Calculated properties

| Crystal | Symmetry | Functional | Remark | E_f [eV per atom] |
|---|---|---|---|---|
| Hf2TiSi2 | C2/m | TM | doubtful: it includes the strain energy of another functional's geometry | -0.80 |
| tetragonal Pt5Ag4 | I4/mmm | MACE-MPA-0 (machine-learned potential) | - | 0.04 |
| rhombohedral Ga2AlB5N8 | R3m | PBEsol | - | -0.79 |
| tetragonal AgAuCu2In8 | I4/mmm | PBEsol | - | -0.08 |
| cubic TiAl3Ir4Co16 | P-43m | PBEsol | - | -0.11 |
| orthorhombic TiW2Al9 | Fmmm | r2SCAN+SOC | doubtful: it includes the strain energy of another functional's geometry | -0.26 |
| TaNb2W3Al2 | C2 | r²SCAN | - | -0.15 |
| orthorhombic ScRhSi3 | Cmmm | PET-OMAD-S (machine-learned potential) | - | -0.73 |
| hexagonal Zr4AsN2S | P-6m2 | HSE06 | doubtful: it includes the strain energy of another functional's geometry | -1.63 |
| hexagonal Zr3Ru3Ge2Si | P-62m | r²SCAN | - | -0.94 |
| tetragonal Mg3HfAu4 | P4/mmm | r²SCAN | - | -0.58 |
| CsAu2As | Cmcm | TPSS | - | -0.26 |
| monoclinic AgCu3Au4Sn4 | C2/m | r²SCAN | - | -0.05 |
| hexagonal Mn4ZnN3 | P63/mmc | PBEsol | - | -0.31 |
| trigonal Li3NdBi2 | P-3m1 | r²SCAN | - | -0.85 |
| trigonal Ga5Al3Se7S | P3m1 | LDA | doubtful: it includes the strain energy of another functional's geometry | -0.62 |
| orthorhombic SnPbSi6C4Ge4 | Amm2 | HSE06 | doubtful: it includes the strain energy of another functional's geometry | 0.42 |
| tetragonal Hf4NiAl | P4/mcc | r²SCAN | - | -0.30 |
| monoclinic Zr3Co2Ga4 | C2/m | BEEF-vdW | doubtful: it includes the strain energy of another functional's geometry | -0.48 |
| orthorhombic BaPdCl4 | Pbcn | PET-OMat-S+D3(BJ) (machine-learned potential) | - | -1.78 |
| orthorhombic Ga2BN3 | Amm2 | LDA | doubtful: it includes the strain energy of another functional's geometry | -0.59 |
| tetragonal WVO4 | I41md | r²SCAN | - | -2.37 |
| rhombohedral Pb4CdS3Se2 | R3m | SevenNet-0 (machine-learned potential) | - | -0.54 |
| trigonal Sc3Pd2Cu | P-3m1 | r²SCAN | - | -0.72 |
| scheelite yttrium lithium fluoride | - | HSE06 | - | -3.95 |
| LiAg3Bi4Zr2O8Se4 | C222 | r²SCAN | - | -1.57 |
| hexagonal MgNi6P4 | P-6m2 | LDA | doubtful: it includes the strain energy of another functional's geometry | -0.62 |
| beta-strontium hafnium sulfide | - | PET-OMat-S+D3(BJ) (machine-learned potential) | - | -1.98 |
| Ag3Au3In2 | C2 | MACE-MPA-0 (machine-learned potential) | - | -0.12 |
| triclinic Nb2MoWS6Se2 | P1 | rev-vdW-DF2 | - | -1.02 |
| hexagonal Mg3YCu3 | P63/m | PBEsol | - | -0.11 |
| triclinic Rb2Bi2O5 | P1 | r²SCAN | doubtful: a reported test of magnetic order or of stability may not show what is said of it | -1.33 |